Simulation summary

When SiO2 (P4_12_12) (α-cristobalite, uniaxial tension along [110], other stresses relaxed) is calculated with RPBE (remark: past the peak, where the crystal may have given way; past the first instability in r2SCAN), the true tensile stress (at 50% tensile strain) is 41.7 GPa.
When NbC (Fm-3m) (under [110] uniaxial tensile stress) is calculated with PBEsol, the true tensile stress (at 1% tensile strain) is 4.81 GPa, the true tensile stress (at 2.5% tensile strain) is 11.7 GPa, the true tensile stress (at 5% tensile strain) is 21.5 GPa and the true tensile stress (at 7.5% tensile strain) is 30.1 GPa.
We ran r2SCAN on Pd (Fm-3m) (under [100] uniaxial tensile stress) (remark: a lower, probably false magnetic state was set aside; past the first instability in r2SCAN) and found that its true tensile stress (at 22.5% tensile strain) is 20.7 GPa, its true tensile stress (at 25% tensile strain) is 22.0 GPa, its true tensile stress (at 27.5% tensile strain) is 22.9 GPa, its true tensile stress (at 30% tensile strain) is 23.6 GPa, its true tensile stress (at 32.5% tensile strain) is 24.0 GPa and its true tensile stress (at 35% tensile strain) is 24.3 GPa.
When HfC (Fm-3m) (in tension along [100], other stresses relaxed) is calculated with r2SCAN (remark: past the first instability in r2SCAN), the true tensile stress (at 10% tensile strain) is 28.7 GPa, the true tensile stress (at 12.5% tensile strain) is 31.4 GPa, the true tensile stress (at 15% tensile strain) is 33.1 GPa, the true tensile stress (at 17.5% tensile strain) is 34.0 GPa, the true tensile stress (at 20% tensile strain) is 34.2 GPa and the true tensile stress (at 22.5% tensile strain) is 34.1 GPa.